compound & space group & theory & remark & formation energy from the elements [eV atom⁻¹] \\
\hline
Mn$_{3}$CuFe$_{6}$Al$_{6}$ & C2 & DFT (PBEsol) & doubtful & -0.23 \\
Ti$_{4}$Rh$_{8}$NiPd$_{3}$ & I4/mmm & BEEF-vdW & doubtful: it includes the strain energy of another functional's geometry & -0.56 \\
Ba$_{2}$TbNbO$_{6}$ & I4/m & DFT (PBEsol) & - & -3.16 \\
BaAg$_{2}$VSe$_{3}$S & P1 & SevenNet-l3i5 (machine-learned potential) & doubtful: it relaxed to a cell whose proportions differ from the given one's by over 8% & -0.83 \\